Calculations on tetragonal Cu2BeHfTe4 (P-42m, No. 111) with HSE06 yield a calculated smallest direct gap of 2.33 eV, a calculated fundamental gap including spin–orbit effects of 1.90 eV, a mass density of 6.29 g cm⁻³ and an energy above the lowest-energy combination of other phases of 62 meV per atom.

Calculations on the (101) tetragonal Cs2Ba4CuZn4Si29 surface (I-4, No. 82) with r2SCAN yield an E_surf of 0.85 J/m2.